Calculated properties

Formula	Case	Theory	Remark	Result
SiCl3CH3 adsorbed on the W(110) surface	-	rev-vdW-DF2	-	d_min(Cl–W), adsorbate Cl to surface W 2.75 Å; intramolecular C–H bond length of the adsorbed species 1.10 Å; intramolecular C–Si bond length of the adsorbed species 1.84 Å; longest intra-adsorbate Si-Cl bond length 2.10 Å
AlCl3* on clean W2N(001) (tetragonal, β-Mo2N prototype)	non-dissociative adsorption, θ = 0.68 nm⁻²	rev-vdW-DF2	the surface is metastable, as it has a lower form; at best metastable, as a reacted form is lower in r2SCAN+rVV10	d_min(Cl_ads-W_surf) 2.49 Å